Simulation summary

Hg3SSe2 (space group Cmc21) by PET-OMAD-S (machine-learned potential) -> G_Hill 13.25 GPa, Hill Young's modulus EH 36.66 GPa, isotropic Poisson ratio (VRH) 0.383, longitudinal sound velocity vl (polycrystalline) 2.968 km/s, transverse sound velocity vt of the polycrystalline aggregate 1.292 km/s, Debye temperature from elastic wave velocities 143.7 K
ThBrCl (space group P2_1/m, monoclinic), sheet, 2L by HSE06+D3(BJ) -> near-Fermi-level density of states (DOS, window half-width ≈ 0.2 eV) 0.319 states/eV per atom
V2Sn3Se10 (space group C2/m, monoclinic) by r2SCAN+D3(BJ) -> magnetic moment per atom 0.13 μB per atom
(010) BaCo2Ga5 surface (space group Immm, orthorhombic), 6.9-Å-thick slab by N12 -> calculated band gap 0.00 eV
Fr2NaAsBr6 (space group Fm-3m) by DFT (r2SCAN) -> formation energy -1.49 eV per atom
Sc2PtNiZn4 (space group Amm2, orthorhombic) by mBEEF (remark: doubtful: it includes the strain energy of another functional's geometry) -> formation energy -0.58 eV per atom
LaRhC2 (space group P4_1, tetragonal), neutral Rh_i, relative to the pure elements, supercell of 32 atoms by PET-MAD-S 1.6 (machine-learned potential) -> E_f 1.47 eV
MnFeCu2Te4 (space group P-42m, tetragonal) by MACE-MPA-0 (machine-learned potential) (remark: not the ground state) -> formation energy -0.11 eV per atom
cubic Laves phase YbIr2 by DFT (r2SCAN) -> near-Fermi-level density of states (DOS, window half-width ≈ 0.4 eV) 0.806 states/eV per atom
Sr3Ta2TiO9 (space group P-3m1, trigonal), neutral Ti_Sr (site 2 of 2), 45 atoms/cell by r2SCAN+SOC -> near-Fermi-level density of states (DOS, window half-width ≈ 0.4 eV) 0.265 states/eV per atom
V15Pt (space group Pm-3m, cubic), neutral H_i, vanadium-rich, 32 atoms/cell by hybrid DFT (HSE06) (remark: doubtful: it includes the strain energy of another functional's geometry) -> E_f -0.61 eV
(10-10) Zr3PtCu2Al3 surface (space group P-62m, hexagonal), 22.7-Å-thick slab by DFT (r2SCAN) -> mean nearest-neighbour distance 2.590 Å, z_max − z_min of the slab's atomic positions 21.55 Å, minimum interatomic distance 2.466 Å
(110) TaPt2 surface (space group Immm, orthorhombic), 11.4-Å-thick slab by hybrid DFT (HSE06) -> work function 4.90 eV
(010) Au5Cu surface (space group Amm2, orthorhombic), 8.5-Å-thick slab by DFT (PBEsol) -> work function 5.10 eV
CsMnTe2 (space group P-1) by r2SCAN+rVV10 -> highest spin moment of any atom 4.049 μB
MoRu5 (space group P-6m2, hexagonal), Ni_Ru (site 4 of 6), 10% Ni-doped by DFT (PBEsol) -> near-Fermi-level density of states (DOS, window half-width ≈ 0.4 eV) 0.950 states/eV per atom